First-principles data

## clean W(110) surface, reaction Ru(EtCp)2 → C14H17Ru* + H* (by C-H scission; Ru(EtCp)2 = bis(ethylcyclopentadienyl)ruthenium) at a full inhibitor layer of butanethiol (bound by BuSH → C4H9S* + ½ H2; 6.1 per nm²), less one molecule per cell,, supercell area of 1.48 nm²
r2SCAN+rVV10 results
remark: an unconfirmed saddle; the reference layer relaxed to a lower form
d_TS(C–H), reacting atoms: 1.61 Å
d_TS(H–W), reacting atoms: 1.84 Å
d_TS(C–W), reacting atoms: 2.56 Å

## a-Ta2O5:OH (4.7 per nm²) with Mo(cht)(CO)2* from the Mo(cht)(CO)3 → Mo(cht)(CO)2* + CO step, reaction Mo(cht)(CO)2* + H2 → Mo(cht)(CO)(H2)* + CO, cell footprint 1.27 nm², gas pressure set to 10 Pa
transition-state theory on rev-vdW-DF2//r2SCAN+rVV10 results
remark: not checked against measurements; one patch of a glass that a learned potential made; the ligand could probably leave far faster unaided; the slab has a lower form; with estimated vibrations
log10 of the net rate per site in s⁻¹ at 150 °C, for this reaction in the absence of competing ones: -15.5
log10 of the net rate per site in s⁻¹ at 250 °C, for this reaction in the absence of competing ones: -11.4
log10 of the net rate per site in s⁻¹ at 350 °C, for this reaction in the absence of competing ones: -8.5
log10 of the net rate per site in s⁻¹ at 450 °C, for this reaction in the absence of competing ones: -6.4

## clean Ru(0001) surface, reaction Hf(MeCp)2Me2 → Hf(MeCp)Me2* + MeCp* (Hf(MeCp)2Me2 = dimethylbis(methylcyclopentadienyl)hafnium) at a full inhibitor layer of butanethiol (bound by BuSH → C4H9S* + ½ H2; 5.7 per nm²), less one molecule per cell,, supercell area of 1.57 nm²
optB88-vdW//r2SCAN+rVV10 results
remark: not checked against measurements; from a constrained structure, not a true saddle
transition-state energy referenced to the reactants at infinite separation: 5.07 eV
activation barrier from the adsorbed state: 6.01 eV
ΔE_TS, inhibited minus uninhibited surface, each at its best site: 7.10 eV

## clean Cu(111) surface, (cyclopentadienyl)tris(dimethylamido)hafnium adsorbed on a full inhibitor layer of octylphosphonic acid (bound by OctPO3H2 → PC8H18O3* + ½ H2; 5.4 per nm²), less one molecule per cell,, supercell area of 1.48 nm²
r2SCAN+rVV10 results
remark: the reference layer relaxed to a lower form
shortest nitrogen–hydrogen distance, from the molecule to an inhibitor: 2.51 Å
Hf height of the precursor above the pristine layer's top heavy atom: 3.4 Å
Bader net charge of the adsorbate: 0.02 e

## amorphous HfO2 with 6.7×10¹⁴ OH/cm², reaction [C2H2N3]* + HfCp(NMe2)3 → NMe2* + [C2H2N3]Hf(C5H5)(NMe2)2* (HfCp(NMe2)3 = (cyclopentadienyl)tris(dimethylamido)hafnium) at a full inhibitor layer of 1,2,4-triazole (bound by triazole + OH* → C2H2N3* + H2O; 4.2 per nm²), cell footprint 1.19 nm², gas pressure set to 10 Pa
transition-state theory on ωB97M-V//r2SCAN+rVV10 results
remark: not checked against measurements; an unconfirmed saddle; one patch of a glass that a learned potential made; with estimated vibrations
Arrhenius activation energy of the reaction from the adsorbed state at 250 °C: 2.00 eV
log10[k(250 °C)/s⁻¹] for the adsorbed precursor state reacting: -6.1
log10 of the backward rate constant (s⁻¹) at 250 °C: -1.4
log10(forward TOF / s⁻¹) at 250 °C, without the back reaction: -15.9

## amorphous SiO2 with 4.1×10¹⁴ OH/cm², reaction O-H* + MoO2Cl2 → O-MoO2Cl* + HCl at a full inhibitor layer of (dimethylamino)dimethyl(octyl)silane (bound by SiMe2(nOct)(NMe2) + H* → SiC10H23* + C2H7N; 2.8 per nm²), less one molecule per cell,, cell footprint 1.45 nm², gas pressure set to 10 Pa
transition-state theory on rev-vdW-DF2//r2SCAN+rVV10 results
remark: not checked against measurements; one patch of a glass that a learned potential made; the reference layer relaxed to a lower form; the slab has a lower form; with estimated vibrations
Arrhenius activation energy of the reaction from the adsorbed state at 400 °C: 0.92 eV
log10[k(400 °C)/s⁻¹] for the adsorbed precursor state reacting: 6.4
log10 of the backward rate constant (s⁻¹) at 400 °C: 12.3
lg of the reactive collision probability at the surface at 400 °C: -8.3

## clean Mo(110) surface, reaction MoF6 → MoF6* (between the inhibitors) at a full inhibitor layer of trimethoxy(propyl)silane (bound by Si(nPr)(OMe)3 → SiC5H13O2* + CH2O* + ½ H2; 2.0 per nm²), cell footprint 1.54 nm², gas pressure set to 10 Pa
transition-state theory on r2SCAN+rVV10 results
remark: not checked against measurements; from a constrained structure, not a true saddle; the adsorbed precursor is ionized, so this holds only at about one per cell; the top may be a constrained point on the way into the layer; with estimated vibrations
Arrhenius activation energy of the reaction from the adsorbed state at 400 °C: 0.30 eV
log10(A / s⁻¹) for the reaction from the adsorbed state at 400 °C: 12.2
log10[k(400 °C)/s⁻¹] for the adsorbed precursor state reacting: 9.9

## bare cubic TaN(100), distorted, reaction pyridine → C5H4N* + H* (by C-H scission, on the surface's metal atoms), supercell area of 1.54 nm²
r2SCAN+rVV10 results
remark: this method missed its lab check on barriers; a structure isn't fully relaxed; the ideal slab's distortion is peculiar to this cell
activation barrier from the adsorbed state: 1.36 eV
transition-state energy referenced to the reactants at infinite separation: -1.19 eV